DFT results

| compound | system | functional | remark | result |
|---|---|---|---|---|
| gaseous IrO2(OH)2 | name: dihydroxodioxoiridium | ωB97M-V//ωB97X-D3(BJ) | not checked against measurements; unsure, as CCSD(T) disagrees | vertical ionization energy 9.86 eV; adiabatic ionization energy 9.56 eV; adiabatic electron affinity 2.99 eV |
| gaseous CF3COOH | name: trifluoroacetic acid | r2SCAN-D4//ωB97X-D3(BJ) | this method's mean absolute error is over its lab check's limit | vertical ionization energy 11.50 eV |
| gaseous TeCl(NCO) | name: chloro(isocyanato)tellurium | CCSD(T)//ωB97X-D3(BJ) | not checked against measurements | vertical ionization energy 8.78 eV; adiabatic ionization energy 8.68 eV; vertical electron affinity 0.85 eV; adiabatic electron affinity 2.63 eV; anion vertical detachment energy 3.89 eV |
| gaseous Ir(OH)2 | name: dihydroxoiridium | ωB97M-V//ωB97X-D3(BJ) | not checked against measurements; a ground state's spin is unsure; spin-contaminated | vertical ionization energy 9.07 eV; adiabatic ionization energy 8.63 eV; vertical electron affinity 1.50 eV; adiabatic electron affinity 1.88 eV |